DFT results

formula; space group; system; theory; remark; bond length P-C (the shortest at the defect) [Å]; mean distance from C to 3 C neighbours (for the defect's C) [Å]
4H-SiC; P63mc; C on Si's site next to P on Si's site, 4H polytype, charge -1, C1 symmetry; PBEsol at r2SCAN's lattice; further local modes may be missing; 1.713; 1.577